DFT results

PBE+D3(BJ) gives the (100) Ga3As2Sb surface (space group No. 119) (4.1 Å film) an ionization energy of 4.82 eV.